Simulation summary

GGA-PBE predicts that Pb2HfSnO6 [I4/m] has a formation energy from the elements of -2.0 eV atom⁻¹. GGA-PBE gives delafossite PtCoO$_2$ a formation energy from the elements of -0.9 eV atom⁻¹. GGA-PBEsol gives Cu$_5$AuSn$_2$ [Amm2, no. 38] a formation energy from the elements of 0.0 eV atom⁻¹. DFT-LDA gives RuCuAl$_2$ [P4/mmm, no. 123] a formation energy from the elements of -0.5 eV atom⁻¹. GGA-PBE predicts that BaSrMo$_2$O$_6$ [Fm$\bar{3}$m, no. 225] (remark: doubtful: it includes the strain energy of another functional's geometry) has a formation energy from the elements of -2.5 eV atom⁻¹. GGA-PBE predicts that Pt$_3$Ge$_3$BC [Amm2, no. 38] has a formation energy from the elements of 0.4 eV atom⁻¹. PET-MAD-S 1.6 (machine-learned potential) predicts that ZrTa2C3 [C2/c] has a formation energy from the elements of -0.8 eV atom⁻¹. r²SCAN gives RuAg [P$\bar{6}$m2, no. 187] (remark: doubtful: it includes the strain energy of another functional's geometry) a formation energy from the elements of 0.5 eV atom⁻¹.